Calculations on an interstitial lithium atom (Li<sub>i</sub>) in anatase TiO<sub>2</sub> (#141) (most stable configuration on the diffusion path) with DFT-HSE06 (remark: not checked against measurements) yield a relaxation volume at charge +1, Fermi level at the top of the valence band of 3.0 Å3 and a charge-state +1 relaxation volume, Fermi level pinned to the conduction band edge of 2.7 Å3. With CCSD(T)//ωB97X-D3(BJ), we obtain for the gas-phase dissociative ionization e⁻ + cyclopentanone → C5H7O (SMILES O=C1[CH]CCC1) + H⁺ + 2 e⁻ a minimum energy thermochemically required for the reaction at 0 K of 17.51 eV. Calculations on an O atom (bonded to 3 In and 1 Zn; 3.08 Å from the defect) at interstitial H (charge +1; as a hydroxyl; nearest metals Ga at 2.3 Å, Zn at 2.6 Å, In at 2.8 Å, In at 2.9 Å and In at 3.0 Å) in amorphous InGaZnO4 with DFT-r2SCAN (remark: such values missed their lab check; a learned potential made the glass; includes a lasting rearrangement of the glass) yield a C_Q (e²qQ/h) of ¹⁷O of -1.61 MHz and a η<sub>Q</sub> of 0.61. Calculations on polar orthorhombic (Pca21) HfO2 with Ce on 6.25% of the cation sites ((001) film at -2% biaxial strain, one quasi-random Hf30Ce2O64 cell, uniform polarization reversal with the polar and spacer layers swapping roles) with DFT (LDA) (remark: the same calculation in r2SCAN+rVV10 missed its lab check; real films switch at far lower fields) yield an intrinsic coercive field for forward switching, from the steepest slope of the energy path of 16.4 MV/cm and an intrinsic E<sub>c</sub> from the steepest slope of the path (backward) of 16.2 MV/cm. Calculations on the reaction Ru(PhEt)(Et-chd·H)* + H2 → RuH(PhEt)* + Et-chd·H2 on methylated amorphous SiO2 (a model of SiOCH), with 2.8 Si-CH3 and 1.4 OH per nm², carrying the product of O-H* + Ru(PhEt)(Et-chd) → O-Ru(PhEt)(Et-chd·H)* (at a gas pressure of 10 Pa, in a 1.45 nm² simulation cell) with transition-state theory on r2SCAN+rVV10 (remark: not checked against measurements; a higher saddle may lie on the way; a lower path may exist; an unconfirmed saddle; its electronic state is in doubt; one patch of a glass that a learned potential made; the slab may have a lower form; with estimated vibrations) yield a log10 of the prefactor of the reaction from the adsorbed state in s⁻¹ at 250 °C of 9.7 and a decadic logarithm of the rate coefficient in s⁻¹ for reaction out of the adsorbed state at 250 °C of -2.7. With r2SCAN-D4//ωB97X-D3(BJ), we obtain for gaseous RhS2⁺ (triplet, rearranged, cation of: rhodium disulfide) (remark: the singlet is spin-contaminated, so the true gap is probably about twice this; a ground state's spin is unsure) a relative electronic energy of the singlet (triplet = 0) of 0.04 eV. With rev-vdW-DF2, we obtain for the surface reaction CH<sub>3</sub>C(C)C(C)CH<sub>2</sub>* + O* ⟶ CH<sub>2</sub>C(C)C(C)CH<sub>2</sub>* + OH* on the Ru(10-15) slab (remark: not checked against measurements) a reaction energy with each species adsorbed separately of 0.24 eV. Calculations on the reaction Si3H8(g) → Si3H7* + H* (dissociative adsorption) at two bonded surface atoms (bare Si and bare Si) on otherwise hydrogen-covered (110) surface of silicon (computational cell spanning 1.25 nm^2) with transition-state theory on RPBE//r2SCAN+rVV10 (remark: r2SCAN+rVV10 missed its lab check on barriers) yield a log10 reaction rate (s⁻¹ per free site, from the gas, 1 Torr, 400 °C) of -5.0, a log10 reaction rate (s⁻¹ per free site, from the gas, 1 Torr, 600 °C) of -3.8, a log10 reaction rate (s⁻¹ per free site, from the gas, 1 Torr, 800 °C) of -3.0 and a log10 reaction rate (s⁻¹ per free site, from the gas, 1 Torr, 1000 °C) of -2.4. Calculations on thermally activated ALD of Al<sub>3</sub>Ti on aluminum-terminated Al<sub>3</sub>Ti(110) with TiF<sub>4</sub> in the first half-cycle and Al(CH<sub>3</sub>CH(CH<sub>2</sub>)CH<sub>3</sub>)3 in the second (doses: 10 Pa for 2 s then 100 Pa for 10 s, with 5 s purges) with a mean-field microkinetic model on rev-vdW-DF2 (worse than guessing on published processes) (remark: this model missed its lab check; the cycles deposit an excess of the co-reactant's metal, off the film's composition; the amount may depend on the film's assumed reach; the co-reactant alone keeps depositing its own metal; the outcome rests on a by-product's vapour pressure, which is very unsure) yield a net areal density of Al atoms added per cycle at 300 °C of 18000 atoms/nm², a net areal density of Ti atoms added per cycle at 300 °C of 5.4 atoms/nm², a net areal density of Al atoms added per cycle at 400 °C of 100000 atoms/nm² and a net areal density of Ti atoms added per cycle at 400 °C of 1.8 atoms/nm². With optB88-vdW//rev-vdW-DF2, we obtain for Al(N(CH<sub>3</sub>)<sub>2</sub>)2(acac) adsorbed on the Al/Rh-terminated RhAl(110) surface (acac: acetylacetonate) (remark: the same calculation in rev-vdW-DF2 missed its lab check) an E<sub>ads</sub> (negative if bound) of -2.32 eV and an E<sub>form</sub> (ref. Al(s), CH<sub>4</sub>(g), H<sub>2</sub>O(g), NH<sub>3</sub>(g), H<sub>2</sub>(g)) of 4.01 eV. Calculations on an ordered monolayer of the phosphonic acid C10H6F17O3P (R-PO(OH)2 → RPO3H* + ½ H2, R = 1H,1H,2H,2H-perfluorodecyl) on bare Ta(110) (3.26 molecules per nm², 1 per cell) with r2SCAN+rVV10 on rev-vdW-DF2 geometries (remark: not checked against measurements) yield a per-molecule reaction energy ΔE<sub>r</sub> (from the uncoated surface and gaseous reactant, ΔE<sub>r</sub> < 0 favorable) of -3.93 eV and a bare-substrate work function of 4.99 eV. Calculations on H<sub>3</sub>PO<sub>4</sub>-mediated Si–N bond scission in the SiCN model cluster Si(NH<sub>2</sub>)<sub>3</sub>-N(CH<sub>3</sub>)SiH<sub>3</sub> in water (explicit solvation by 3 further H2O, 1 mol dm⁻³ etchant, by an associative mechanism) with ωB97M-V/C-PCM//B3LYP-D4 (remark: this method missed its lab check; probably overstates the barrier, as another protonated group would leave first; ωB97M-V's Si-N barriers are far below those from measured etch rates) yield a Gibbs free energy barrier at 25 °C (largest rise from the reactants or any preceding minimum) of 61.8 kJ mol⁻¹ and a log10 k (Eyring, per bond, k in s⁻¹, 25 °C, 1 M etchant) of 2.0. With HSE06 ΔSCF on r2SCAN geometries, we obtain for interstitial F next to interstitial H in zinc-blende SiGe (F-43m) (an ordered alloy, charge 0, atom: Ge with 1 H at 1.59 Å and 3 Si at 2.38 Å, 1.6 Å from the defect) (remark: such values missed their lab check; one k-point can split like atoms by about 0.3 eV) a Ge 2p XPS chemical shift relative to the defect-free host of 0.37 eV. Calculations on indium substituting for boron (In<sub>B</sub>) in c-BN (charge state q = 0) with r2SCAN + T-matrix and Boltzmann transport (remark: this method missed its lab check) yield a critical defect concentration for a 10% drop in κ<sub>L</sub> at 300 K of 2.8e+18 per cm³ and a critical defect concentration for a 50% drop in κ<sub>L</sub> at 300 K of 5e+19 per cm³. Calculations on a short-circuited V(001)/BaTiO<sub>3</sub>(001)/V(001) capacitor with a tetragonal P4mm film (17 cation planes thick, ending in BaO, bcc V strained to fit the film, abrupt single-domain model, polarity named as it started) with LDA on r2SCAN+rVV10 geometries (remark: not checked against measurements; the electrode is strained by up to 5.9%; the film lost most of its polarization as it relaxed; carriers spilled into the film in r2SCAN+rVV10, so barriers and fields reflect a pinned band edge, not the interface; rough, as the potential in the film isn't linear) yield an out-of-plane electric field in the film (negative when opposite to the polarization) of -0.1 MV/cm. With harmonic transition-state theory on RPBE//rev-vdW-DF2, we obtain for CH<sub>3</sub>CH<sub>2</sub>CHC(ads) → CH<sub>3</sub>CHCHC(ads) + H(ads) on Si-terminated CoSi<sub>2</sub>(111) a log10 k<sub>fwd</sub> (s⁻¹) at 200 °C of 2.6, a log10 k<sub>fwd</sub> (s⁻¹) at 300 °C of 4.3, a log10 k<sub>fwd</sub> (s⁻¹) at 400 °C of 5.6 and a 300 °C reverse rate constant per site at unit coverages, log10(k/s⁻¹) of 6.7. With DD-PBE0 + transition-state theory with r2SCAN prefactors, we obtain for H interstitial in amorphous Ga<sub>2</sub>O<sub>3</sub> (simulation cell of 180 atoms, sample ID 4) (remark: a learned potential made the glass; the activation energy is too high, to judge by measurements) a log10 of the defect diffusion coefficient in cm²/s at 100 °C, with the Fermi level at the CBM and trapping at charge -1 of -34.5, a log10 of the defect diffusion coefficient in cm²/s at 200 °C, with the Fermi level at the CBM and trapping at charge -1 of -27.5, a log10 of the defect diffusion coefficient in cm²/s at 300 °C, with the Fermi level at the CBM and trapping at charge -1 of -22.9 and a log10 of the defect diffusion coefficient in cm²/s at 400 °C, with the Fermi level at the CBM and trapping at charge -1 of -19.6. Calculations on NiCl adsorbed on Al/Ni-terminated NiAl(110) precovered with 7.5 AlCl per nm² (0.94 nm² cell) with rev-vdW-DF2 (remark: the layer rearranges into a higher form than its reference, and a lower one may exist) yield an adsorbate net charge from Bader charge analysis of -1.55 e, a work function shift upon adsorption of 0.55 eV and a maximum harmonic vibrational wavenumber of the adsorbate of 323 cm^-1. Calculations on the gas-phase dissociative ionization e⁻ + C6F12O → i-C3F7 + CF3CF2CO⁺ + 2 e⁻ (parent molecule: perfluoro(2-methyl-3-pentanone)) with r2SCAN-D4//ωB97X-D3(BJ) yield a minimum energy thermochemically required for the reaction at 0 K of 11.64 eV. With CCSD(T)//ωB97X-D3(BJ), we obtain for the gas-phase ion-pair formation e⁻ + TeH(NCO) → Te(NCO)⁺ + H⁻ + e⁻ (remark: not checked against measurements) a minimum energy thermochemically required for the reaction at 0 K of 10.60 eV. With DFT-HSE06, we obtain for the boron-boron pair (B<sub>C</sub>–B<sub>Si</sub>) in 4H-SiC (4H polytype, charge -1, spin 1/2, on the hexagonal site of Si and the quasi-cubic site of C, about Cs symmetry, nucleus: B with 3 Si at 1.93 to 1.94 Å and 1 B at 2.05 Å, part of the defect and with the most spin) a ¹¹B nuclear quadrupole coupling eQV_zz/h of 2.45 MHz, a quadrupolar asymmetry parameter η<sub>Q</sub> of 0.03, a spin-up minus spin-down electron count in the atom's Voronoi cell of 0.371 electrons, a s contribution to the site's PAW-sphere spin magnetisation of 0.019 electrons and a N<sub>p</sub>↑ − N<sub>p</sub>↓ in the atom's PAW sphere of 0.198 electrons. With a collision-limit estimate on CCSD(T)//PBE0-D3(BJ) with Lindemann falloff, we obtain for the gas-phase reaction SiH3N(C(CH3)(NCH3))(CH3) → SiH3NC(CH3)(NCH3) + CH3 (remark: not checked against measurements; a species has a lower, rearranged form) a log₁₀ k<sub>ub</sub> (s⁻¹), upper bound at T = 300 °C and p(N<sub>2</sub>) = 100 Pa of -12.0. With DD-PBE0, we obtain for the Cl_O defect in a-In-Ga-Zn-O with a cation ratio of In:Ga:Zn = 10:1:1 (O site with Ga–O = 1.86 Å and In–O = 2.18, 2.24, 2.28 Å before defect formation) (remark: a learned potential made the glass; not checked against measurements; one site in one model; includes a lasting rearrangement of the glass) a reaction energy for filling the oxygen vacancy with ½Cl<sub>2</sub> (charge state 0 → +1, Fermi level at the CBM, negative if favorable) of -1.74 eV and a reaction energy for filling the oxygen vacancy with ½Cl<sub>2</sub> (charge state +2 → +1, Fermi level at the CBM, negative if favorable) of -1.95 eV. Calculations on a surface N atom (bonded to 5 Ti, and to Ga of the adsorbate; 0.1 Å above the adsorbate-free surface's top heavy atom) beside intact adsorbed GaEt3 on pristine TiN (100) facet (θ = 0.86 nm⁻²) with r2SCAN on r2SCAN+rVV10 geometries yield a net Bader charge of the nitrogen atom in the ground state of -1.80 e and a QTAIM charge of N in the presence of the core hole, including the hole's charge of -1.50 e. Calculations on the F-loss channel forming MnO<sub>2</sub>⁻ in DEA to gaseous MnO<sub>2</sub>F with r2SCAN-D4//ωB97X-D3(BJ) (remark: not checked against measurements; a ground state's spin is unsure) yield a minimum energy thermochemically required for the reaction at 0 K of 2.53 eV. With transition-state theory on optB88-vdW//r2SCAN+rVV10, we obtain for the reaction O-[C4H12NSi]* + Ru(EtCp)2 → O-Ru(EtCp)* + [C4H12NSi]EtCp* (Ru(EtCp)2 = bis(ethylcyclopentadienyl)ruthenium) at a full inhibitor layer of bis(dimethylamino)dimethylsilane (bound by SiMe2(NMe2)2 + H* → SiC4H12N* + C2H7N; 2.3 per nm²), less one molecule per cell, on hydroxylated m-ZrO<sub>2</sub>(-111), bridging OH coverage 4.5 nm⁻² (at a gas pressure of 10 Pa, in a 1.33 nm² simulation cell) (remark: not checked against measurements; from a constrained structure, not a true saddle; the final products' energy is unknown; with estimated vibrations) a log10(r<sub>net</sub> / s⁻¹) per site at 150 °C, competing reactions neglected of -66.8, a log10(r<sub>net</sub> / s⁻¹) per site at 250 °C, competing reactions neglected of -53.3 and a log10(r<sub>net</sub> / s⁻¹) per site at 350 °C, competing reactions neglected of -45.1. With DFT-r2SCAN, we obtain for non-crystalline Ti<sub>35</sub>Si<sub>22</sub>N<sub>43</sub> (non-spin-polarized) (remark: not checked against measurements; a learned potential made the glass; rough, from one cell) a bulk modulus of 170 GPa. With ωB97M-V//r2SCAN+rVV10, we obtain for the reaction O-H* + SiH2(NHtBu)2 → O-SiH2(NHtBu)* + tBuNH2 (first ligand exchange) on hydroxylated α-Al<sub>2</sub>O<sub>3</sub> substrate, (0001) face, bridging OH site density 15.3 nm⁻² (1.37 nm² simulation cell) (remark: r2SCAN+rVV10 missed its lab check on barriers; a higher saddle may lie on the way) a surface reaction barrier from the adsorbed reactant, E<sub>act</sub> of 1.17 eV, a transition state energy with respect to the isolated reactants of 0.01 eV, a reverse reaction barrier relative to the adsorbed product state of 1.41 eV and an overall kinetic barrier for reaction and desorption (largest cumulative climb between any state and a later one) of 1.17 eV. With PBEsol ΔSCF on HSE06 geometries, we obtain for a P atom (bonded to 3 In at 2.51 to 2.54 Å; 2.0 Å into the InP from the interface) in a stack of In-terminated InP(001) capped with HfO<sub>2</sub> (remark: atoms' shifts narrowly missed their lab check; one small model of the interface) a phosphorus 2p binding energy minus its average over the interior of the InP of -0.40 eV, a P 2p core-level shift in the initial-state approximation, referenced to the mean line inside the InP of -0.39 eV and a screening contribution to the P 2p binding energy shift relative to the average in the InP interior of -0.01 eV. Calculations on Ge_In near the a-HfO<sub>2</sub>/a-In<sub>2</sub>O<sub>3</sub> interface (at a depth of 3.1 Å in amorphous In<sub>2</sub>O<sub>3</sub> from interface 1) with TASK (remark: one site in one model; the glass itself may hold the carrier; includes a wider rearrangement of the stack; the same calculation in HSE06 missed its lab check) yield an E(+3/+1) − E<sub>V</sub>, with E<sub>V</sub> of amorphous In<sub>2</sub>O<sub>3</sub> of 0.53 eV. With r2SCAN+rVV10, we obtain for an F atom (bonded to C; one of 2 alike) of intact adsorbed CHF3 on clean C54-TiSi<sub>2</sub>(001) slab (θ = 0.64 nm⁻²) (remark: the thin slab distorts; the surface is metastable, as it has a lower form) an interatomic distance between bonded F and C atoms of 1.32 Å and a height relative to the topmost heavy atom of the surface before adsorption of 4.1 Å. Calculations on the first intermediate in the aqueous cleavage of the Si-N bond of Si(NH2)2-NH in the ring Si(NH2)2NH(SiH2NH)2 (a cluster model of silicon nitride) by acid hydrolysis with H3O⁺ (3 further explicit waters, etchant at 1 mol/L, associative path; at this point: adduct) with B3LYP-D4/C-PCM yield a Si-N bond distance (bond to the leaving group) of 1.760 Å, a Si-O bond length (entering group) of 1.907 Å and an angle of the new bond relative to the bond to the leaving group of 88 °.